Calculated properties

Q: What does DFT-PBE give for Cs$_5$RbCl$_6$ (space group P2/m, #10)?
A: The mean distance between the Cl site and its first-shell neighbors is 3.789 Å.